First-principles data

When SiHMe3 adsorbed on Ru(0001), with a quarter layer of O in hcp hollows (2×2) (not dissociated, surface concentration 0.99E14 cm-2) is calculated with r²SCAN+rVV10 (remark: at best metastable, as a reacted form is lower in r2SCAN+rVV10), the shortest H(adsorbate)-Ru(surface) bond length is 1.74 Å, the largest change in Si-H bond length on adsorption is 0.055 Å and the largest change in Si-C bond length on adsorption is -0.015 Å. When SiMe3(NEt2) adsorbed on bare RuO2(110) (coverage 0.85 per nm², intact) is calculated with rev-vdW-DF2 (remark: at best metastable, as a reacted form is lower in r2SCAN+rVV10), the shortest H(adsorbate)-Ru(surface) bond length is 1.98 Å.